First-principles data

[RPBE//r2SCAN+rVV10] sphalerite-type ZnS(110), clean surface, etch step ClF3(g) → ClF2 (on 1 S and 1 Zn) + F (on 1 Zn) (ClF3 breaking its Cl-F bond), 1.22 nm² cell (remark: not checked against measurements): adsorption energy before reaction (negative if bound) = -0.46 eV, reaction energy (from the separated reactants to the product) = -0.64 eV
[r2SCAN] cubic Y2O3 (Ia-3), Ge on Y's site next to a vacancy of O, charge +3, on the Y site with 6 O at 2.25 to 2.33 Å (remark: such values missed their lab check): initial-state O 1s binding-energy shift from the perfect crystal (mean over 2 atoms 3.6 Å from the defect's centre) = 0.79 eV, initial-state O 1s binding-energy shift from the perfect crystal (one atom 4.1 Å from the defect's centre) = 1.09 eV, initial-state O 1s binding-energy shift from the perfect crystal (one atom 4.4 Å from the defect's centre) = 0.76 eV, initial-state O 1s binding-energy shift from the perfect crystal (one atom 4.5 Å from the defect's centre) = 0.85 eV
[r2SCAN+rVV10] bilayer of GaSe-type GaInS2 (S-In-Ga-S from the bottom) on SnSe2 in AbC BaaB stacking, sites lettered from the bottom, anions in capitals, strained to a common lattice (remark: not checked against measurements): valence band maximum relative to the vacuum above (at 0.24 of the way from Γ to M) = -5.882 eV, share of the valence band maximum on layer 1 from the bottom = 100 %, share of the valence band maximum on layer 2 from the bottom = 0.00 %, conduction band minimum relative to the vacuum above (at M) = -4.884 eV, share of the conduction band minimum on layer 1 from the bottom = 98 %, share of the conduction band minimum on layer 2 from the bottom = 2 %
[r2SCAN-D4//ωB97X-D3(BJ)] the gas-phase dissociation MnCp(CO)(N2) → MnCp(N2) + CO (remark: not checked against measurements; a ground state's spin is unsure): bond dissociation energy at 0 K = 1.59 eV
[HISS] interstitial Cl in amorphous In-Zn oxide (In:Zn = 1:5), at a site where it rests at charge -1 as a chloride ion, with Cl bonded to Zn at 2.44 Å, Zn at 2.57 Å, Zn at 2.76 Å, In at 2.76 Å, Fermi level at the conduction band minimum, against ½Cl2 (remark: a learned potential made the glass; not checked against measurements; one site in one model): formation energy (charge -1) = -0.76 eV
[r2SCAN ΔSCF on r2SCAN+rVV10 geometries] aminated monoclinic HfO2(001) (bridging NH2: 3.8 nm⁻², bridging OH: 3.8 nm⁻²), surface Hf atom (bonded to 5 O and N, and to Cl of the adsorbate; 1.3 Å below the adsorbate-free surface's top heavy atom) beside intact adsorbed Cl2, coverage 0.95 per nm² (remark: its lab check passed, but had no case like this; the surface is metastable, as it has a lower form; at best metastable, as a reacted form is lower; a bond of the surface opens; less sure for a transition metal in a compound): core-level Hf 4f7/2 binding-energy shift (relative to the substrate's own line) = -0.12 eV, initial-state part of the Hf 4f7/2 shift (relative to the substrate's own line) = -0.24 eV, final-state (screening) part of the Hf 4f7/2 shift (relative to the substrate's own line) = 0.12 eV
[rev-vdW-DF2] (CH3)2NNH2 adsorbed on Ir(111) precovered with 1.9 (MeCp) per nm², 1.61 nm² cell: net Bader charge on the adsorbate = 0.22 e, work function change on adsorption = -0.42 eV, highest harmonic wavenumber of the adsorbate = 3311 cm-1
[DD-PBE0 on HSE06 geometries] β-gallium sesquioxide, Te(O) defect, charge +1, spin 1/2, on the O site with 3 Ga at a mean 1.91 Å, about Cs symmetry, nucleus: Ga with 6 O at 1.94 to 2.10 Å, 4.37 Å from the atom with the most spin, mean of 2 alike (remark: this charge is never the stable one): quadrupole coupling eQVzz/h of ⁶⁹Ga = 11.6 MHz, net spin on the atom (in its Voronoi cell) = 0.004 electrons
[HSE06] H at an interstitial site in amorphous In-Y oxide (In:Y = 5:1 at. ratio) (remark: a learned potential made the glass; probably too shallow; leaves out levels buried in the valence band): standard deviation over sites of the filled Kohn-Sham level of H (charge -1) = 0.16 eV
[harmonic transition-state theory on r2SCAN+rVV10//rev-vdW-DF2] the reaction Ti(N(CH3)2)(NH3)(Cp)* → Ti(N(CH3)2)(Cp)* + NH3* on N/Ti-terminated TiN(100) (remark: the same calculation in rev-vdW-DF2 missed its lab check on barriers): log10 of the forward rate constant in s⁻¹ (200 °C) = 12.8, log10 of the forward rate constant in s⁻¹ (300 °C) = 12.8, log10 of the forward rate constant in s⁻¹ (400 °C) = 12.8, log10 of the backward rate constant in s⁻¹ (300 °C, per site at unit coverages) = 8.6
[PBE0-D3(BJ)/SMD//B3LYP-D4] SiGe oxide etching by acid hydrolysis with H3O⁺(aq) (cluster Ge(OH)3-OSiH3, Ge-O bond broken), 6 further explicit waters, etchant at 1 mol/L, an alternative to the lowest path found, associative path (remark: this method missed its lab check; probably too high, as the hydronium must stay beside the bond): Gibbs energy barrier at 25 °C (largest rise from the reactants or any minimum reached first) = 49.1 kJ/mol
[r2SCAN] S diffusion along the coincidence interface of Cu(111) with bcc Ta(110), matched at 14:10 surface cells, rotated by 10.2°, Ta strained by 3.1% and -2.7% (remark: this method missed its lab check; an idealized interface): migration barrier of the pair of substitutional S and a vacancy on Cu sites (along [-101]) = 1.69 eV, migration barrier of the pair of substitutional S and a vacancy on Cu sites (along [1-21]) = 1.69 eV, migration barrier of the S interstitial or interstitialcy (along [-101]) = 1.88 eV, migration barrier of the S interstitial or interstitialcy (along [1-21]) = 1.88 eV
[r2SCAN+rVV10] amorphous-phase GeSe, reaction Ge-Ge + NH3 → Ge-NH2 + H-Ge of one molecule with one Ge-Ge bond, at one 2.64 Å bond picked as typical, with the attacked Ge bonded to 2 Se and 1 Ge, and the leaving Ge to 2 Se and 2 Ge at angles of 109°, 111° and 131° to the bond, in the product (remark: a learned potential made the glass; other bonds change too): Bader charge of the attacked Ge = 1.30 e, Bader charge of the leaving Ge = 0.53 e, Bader charge of the molecule's N = -1.36 e, Bader charge of the transferred H = -0.25 e
[HSE06 on r2SCAN+rVV10 geometries] AbC–BccB-stacked parallel van der Waals heterobilayer of GaSe-type AlSe on HfSe2, sites lettered from the bottom, anions in capitals, strained to a common lattice (remark: not checked against measurements): valence band maximum relative to the vacuum above (at Γ) = -6.080 eV, share of the valence band maximum on layer 1 from the bottom = 100 %, share of the valence band maximum on layer 2 from the bottom = 0.00 %, conduction band minimum relative to the vacuum above (at M) = -4.815 eV, share of the conduction band minimum on layer 1 from the bottom = 100 %, share of the conduction band minimum on layer 2 from the bottom = 0.00 %
[LDA on PBEsol geometries] copper dialuminide (CuAl2) (I4/mcm), random substitution of aluminum by zirconium, 2.9 per 100 lattice sites, or 4% of the Al sites (remark: many defects may have changed form on relaxing): density of states at the Fermi level = 0.34 states/(eV atom)
[PBEsol on HSE06 geometries] rutile TiO2 (P42/mnm), Pd on Ti's site, charge +2, spin 1, about Cs symmetry, nucleus: Ti with 6 O at 1.82 to 2.18 Å, 2.18 Å from the atom with the most spin, mean of 2 alike (remark: not checked against measurements; a lower, rearranged state exists): quadrupole coupling eQVzz/h of ⁴⁷Ti = -13.0 MHz
[ωB97X-D3(BJ)] pre-reaction complex of the gas-phase protolysis Ta(CH3O)3Cl2 + CH3OH → Ta(CH3O)4Cl + HCl, singlet: H-Cl distance (bond that the reaction forms) = 2.44 Å, H-Cl Mayer bond order (bond that the reaction forms) = 0.04
[r2SCAN+rVV10] zinc blende AlN with Be on 8.33% of the cation sites and Ge on 8.33% of the cation sites, stress-free, one quasi-random Al40Be4Ge4N48 cell (remark: not checked against measurements): lattice constant a = 4.342 Å
[r2SCAN] amorphous In-Ga oxide (In:Ga = 2:1), O atom (bonded to 1 In and 2 Ga; 3.00 Å from the defect) at interstitial H (charge +1; as a hydroxyl; nearest metals In at 2.6 Å, In at 2.8 Å, In at 2.8 Å, Ga at 3.3 Å and In at 3.6 Å) (remark: not checked against measurements; a learned potential made the glass; without the cell's charged background, about 0.2 eV higher per unit of positive charge; with the core hole its sign may differ): initial-state O 1s binding-energy shift (relative to its element's mean in the defect-free film) = 0.22 eV, initial-state O 1s binding-energy shift (relative to the same atom without the defect) = -0.43 eV
[r2SCAN ΔSCF on r2SCAN+rVV10 geometries] hydroxylated alpha-phase Al2O3 (0001) with 15.3 × 10¹⁴ bridging OH groups per cm², C atom (in a molecule with no bond to the surface; bonded to 2 C and 2 Co) of intact adsorbed dicobalt hexacarbonyl tert-butylacetylene, coverage 0.73 per nm² (remark: its lab check passed, but had no case like this): core-level C 1s binding energy (from the vacuum level of the adsorbate-free surface, calibrated to one measured line) = 289.41 eV
[PBEsol on r2SCAN geometries] sp²-bonded amorphous BN with a single Y interstitial, charge +1, mean over cells (remark: not checked against measurements; the glass is a bond-switching model; may be too low, as a lower state was found; a lower path may be missing; the glass settles at the lowest site, which raises the barrier): barrier to migrate 10 Å from its lowest site = 3.70 eV
[r2SCAN on HSE06 geometries] 4H-carborundum, (B(Si) + Ga(Si)) complex, 4H polytype, charge -1, spin 1/2, on the hexagonal site of Si and the hexagonal site of Si, about C1 symmetry, nucleus: Si with 4 C at 1.88 to 1.90 Å, 1.89 Å from the atom with the most spin (remark: the isotropic part lacks core polarization): isotropic ²⁹Si hyperfine coupling a = 18.9 MHz, axial ²⁹Si hyperfine coupling b (A∥ = a + 2b) = 0.34 MHz
[r2SCAN with HSE06 band edges] zinc-blende ZnSe, K(i) defect, with the pure elements as reservoirs (remark: a lower state may be missing; not checked against measurements): formation energy with Fermi level in mid gap = 1.25 eV, most stable charge with Fermi level in mid gap = 1 e
[RPBE at r2SCAN's lattice] wurtzite GaN (P63mc), Ca on Ga's site next to Si on Ga's site, charge 0, C1 symmetry: mean distance from Si to 2 N neighbours (for the defect's Si) = 1.748 Å